[r²SCAN] magnesium monoxide (MgO), magnesium-site vacancy neighboring a magnesium-site vacancy (remark: v_Mg–v_Mg(0) can rearrange into a lower defect; the host may rearrange around v_Mg–v_Mg(0)): binding energy (positive if they attract) (v_Mg(0) + v_Mg(0) → v_Mg–v_Mg(0)) = 0.22 eV
[r2SCAN+U+rVV10] cesium hexachlorotungstate(V) (CsWCl6) [C2/c, monoclinic], (133) slab, 2 Cl (out of CsWCl6) termination above CsWCl4 (out of CsWCl6) and CsWCl6: outer atoms move out from slab middle (Cl) = 0.01 Å
[r2SCAN+rVV10] As1 Cu1 Ge1 Te1 [R3m, rhombohedral]: volume = 24.2 Å³ per atom
[r²SCAN] Ge1 Pt1 Zr1 [Pnma, orthorhombic], (210) slab, Ge termination above Zr: work function = 4.35 eV
[HSE] monoclinic zirconium(IV) oxide, magnesium atom occupying a zirconium lattice site neighboring a scandium atom occupying a zirconium lattice site (remark: the host may rearrange around Mg_Zr–Sc_Zr(0)): net spin moment (charge 0) = 1 μB
[DD-RSH-CAM] yttrium oxide fluoride (YOF) [P21/c, monoclinic], nitrogen atom occupying an oxygen lattice site (remark: further charges may be stable): transition level above valence band (+3/+2) = 2.29 eV, transition level below conduction band (+3/+2) = 6.31 eV, transition level above valence band (+2/0) = 3.26 eV, transition level below conduction band (+2/0) = 5.34 eV, transition level above valence band (0/-1) = 4.02 eV, transition level below conduction band (0/-1) = 4.59 eV
[HSE] barium metaborate (BaB2O4) [R-3c, rhombohedral], (10-17) slab, O termination above O (out of BO), B, BaO2, B (out of BO) and 2 O, from the bulk band edges: electron affinity = 1.41 eV
[r²SCAN] Ni4 W1 [I4/m, tetragonal], (121) slab, Ni4 W1 termination above Ni4 W1: work function = 5.11 eV